apatite-type calcium vanadate fluoride / r²SCAN shifted to the HSE06 gap / real part of the refractive index at 589 nm with the electric field perpendicular to c 1.93 / c-axis refractive index at 589 nm 1.92
C7H13NO8 (space group P2_1) / r²SCAN+rVV10 shifted to the HSE06 gap / nb(589 nm) 1.52 / principal refractive index at 589 nm (axis inclined 26° to c) 1.59 / index of refraction at 36° to the a-axis for a wavelength of 589 nm 1.63
CaAlCmO4 (space group I4mm) / r²SCAN shifted to the HSE06 gap / real part of the refractive index at 589 nm with the electric field perpendicular to c 2.00 / c-axis refractive index at 589 nm 2.02
Sn2SiF8 (space group C2/m) / r²SCAN+rVV10 shifted to the HSE06 gap / principal refractive index at 589 nm (axis inclined 26° to c) 1.64 / nb(589 nm) 1.67 / index of refraction at 10° to the a-axis for a wavelength of 589 nm 1.68
Bi3O2(PO4)2 (space group P-1) / r²SCAN shifted to the HSE06 gap / principal refractive index at 589 nm (axis inclined 54° to c) 1.69 / index of refraction at 21° to the a-axis for a wavelength of 589 nm 2.09 / refractive index at 589 nm for light polarized at 26° to b 2.38
Mg2Sn2AsP3 (space group C2) / r²SCAN+rVV10 shifted to the HSE06 gap / principal refractive index at 589 nm (axis inclined 5° to c) 3.40 / nb(589 nm) 3.41 / n(589 nm) nearly ⊥ bc 3.46
C18H16 (space group P2_1/c) / r²SCAN+rVV10 shifted to the HSE06 gap / refractive index (589 nm, nearly ⊥ ab plane) 1.79 / nb(589 nm) 1.80 / index of refraction at 4° to the a-axis for a wavelength of 589 nm 1.95
BiMnInO6 (space group P-31c) / r²SCAN+U shifted to the HSE06 gap / real part of the refractive index at 589 nm with the electric field perpendicular to c 2.55 / c-axis refractive index at 589 nm 2.34
Cs2Tl3Br5 (space group C2/m) / r²SCAN+rVV10 shifted to the HSE06 gap / nb(589 nm) 1.93 / n(589 nm, E ⊥ ab) 2.01 / index of refraction along a at a wavelength of 589 nm 2.03
Mg2Al4Si5O18 (space group Cccm) / r²SCAN shifted to the HSE06 gap / index of refraction along a at a wavelength of 589 nm 1.51 / nb(589 nm) 1.52 / c-axis refractive index at 589 nm 1.51; vs experimental value: refractive index = 1.54 (cordierite, approximate mean index)
Li2YPO (space group P4/mmm) / r²SCAN shifted to the HSE06 gap / real part of the refractive index at 589 nm with the electric field perpendicular to c 2.68 / c-axis refractive index at 589 nm 2.61
CmH2Cl (space group P-3m1) / r²SCAN+rVV10 shifted to the HSE06 gap / real part of the refractive index at 589 nm with the electric field perpendicular to c 2.35 / c-axis refractive index at 589 nm 2.17
Cs2Mn3S4 (space group C222) / r²SCAN+rVV10 shifted to the HSE06 gap / index of refraction along a at a wavelength of 589 nm 2.29 / nb(589 nm) 2.15 / c-axis refractive index at 589 nm 2.29
Rb4Ag2BiSb (space group Amm2) / r²SCAN+rVV10 shifted to the HSE06 gap / index of refraction along a at a wavelength of 589 nm 3.77 / nb(589 nm) 3.11 / c-axis refractive index at 589 nm 4.11
C4H12CuN8 (space group P-1) / r²SCAN+rVV10 shifted to the HSE06 gap / refractive index at 589 nm for light polarized at 57° to b 1.62 / principal refractive index at 589 nm (axis inclined 29° to c) 1.88 / index of refraction at 32° to the a-axis for a wavelength of 589 nm 1.96
Ag4B9Se9 (space group P-1) / r²SCAN shifted to the HSE06 gap / index of refraction at 47° to the a-axis for a wavelength of 589 nm 2.51 / index of refraction at 43° to the a-axis for a wavelength of 589 nm 2.65 / principal refractive index at 589 nm (axis inclined 27° to c) 2.75
C15H15Br2NO4 (space group P-1) / r²SCAN+rVV10 shifted to the HSE06 gap / index of refraction at 18° to the a-axis for a wavelength of 589 nm 1.53 / refractive index at 589 nm nearly normal to the ac plane 1.86 / principal refractive index at 589 nm (axis inclined 22° to c) 1.95
zinc molybdenum oxide (space group C2/m) / r²SCAN shifted to the HSE06 gap / nb(589 nm) 2.08 / index of refraction at 14° to the a-axis for a wavelength of 589 nm 2.09 / principal refractive index at 589 nm (axis inclined 31° to c) 2.10
RbGeB3O7 (space group Pna2_1) / r²SCAN shifted to the HSE06 gap / index of refraction along a at a wavelength of 589 nm 1.57 / nb(589 nm) 1.58 / c-axis refractive index at 589 nm 1.58
AcPa2NpO8 (space group I-4m2) / r²SCAN shifted to the HSE06 gap / real part of the refractive index at 589 nm with the electric field perpendicular to c 1.71 / c-axis refractive index at 589 nm 1.81
AcAgOS (space group P4/nmm) / r²SCAN shifted to the HSE06 gap / real part of the refractive index at 589 nm with the electric field perpendicular to c 2.60 / c-axis refractive index at 589 nm 2.53
Rb2Li3GaS4 (space group Ibam) / r²SCAN shifted to the HSE06 gap / index of refraction along a at a wavelength of 589 nm 2.03 / nb(589 nm) 2.03 / c-axis refractive index at 589 nm 2.01
Ca3Y2UN6 (space group C2/m) / r²SCAN shifted to the HSE06 gap / n(589 nm, E ⊥ ab) 2.59 / nb(589 nm) 2.72 / index of refraction along a at a wavelength of 589 nm 2.73
CaMg5As4 (space group P-3m1) / r²SCAN shifted to the HSE06 gap / real part of the refractive index at 589 nm with the electric field perpendicular to c 3.25 / c-axis refractive index at 589 nm 3.49
C18H6Mn3O12 (space group P2_1/c) / r²SCAN+rVV10 shifted to the HSE06 gap / nb(589 nm) 1.68 / principal refractive index at 589 nm (axis inclined 13° to c) 1.94 / index of refraction at 22° to the a-axis for a wavelength of 589 nm 2.02
Ba3As2O6 (space group P-1) / r²SCAN shifted to the HSE06 gap / principal refractive index at 589 nm (axis inclined 30° to c) 1.90 / refractive index at 589 nm for light polarized at 15° to b 1.93 / n(589 nm) nearly ⊥ bc 1.94
ThS2Br2 (space group P-1) / r²SCAN+rVV10 shifted to the HSE06 gap / principal refractive index at 589 nm (axis inclined 17° to c) 2.09 / refractive index at 589 nm for light polarized at 31° to b 2.18 / index of refraction at 31° to the a-axis for a wavelength of 589 nm 2.23
BaSb2Se4 (space group P2_1/c) / r²SCAN+rVV10 shifted to the HSE06 gap / index of refraction at 23° to the a-axis for a wavelength of 589 nm 3.54 / nb(589 nm) 3.79 / principal refractive index at 589 nm (axis inclined 65° to c) 4.85
C4H10CaN2O10 (space group C2/c) / r²SCAN+rVV10 shifted to the HSE06 gap / index of refraction at 45° to the a-axis for a wavelength of 589 nm 1.51 / nb(589 nm) 1.65 / principal refractive index at 589 nm (axis inclined 32° to c) 1.66
Cu3NiO(PO4)2 (space group P2_1/c) / r²SCAN+U shifted to the HSE06 gap / nb(589 nm) 1.89 / principal refractive index at 589 nm (axis inclined 13° to c) 1.90 / index of refraction at 24° to the a-axis for a wavelength of 589 nm 2.01
Li3PtSc3O8 (space group R-3m) / r²SCAN shifted to the HSE06 gap / real part of the refractive index at 589 nm with the electric field perpendicular to c 2.12 / c-axis refractive index at 589 nm 1.95
C7H12Li2O11S (space group P-1) / r²SCAN+rVV10 shifted to the HSE06 gap / index of refraction at 26° to the a-axis for a wavelength of 589 nm 1.52 / refractive index at 589 nm for light polarized at 56° to b 1.82 / principal refractive index at 589 nm (axis inclined 19° to c) 1.84